Simulation summary

Calculations on a (11-21) grain boundary in Ru with O in hole 1 and O in hole 3 with PET-MAD (a learned potential) yield a segregation energy per defect of -0.632 eV, a grain boundary excess energy of -0.284 J m-2 and an excess volume per unit grain boundary area of 0.817 Å.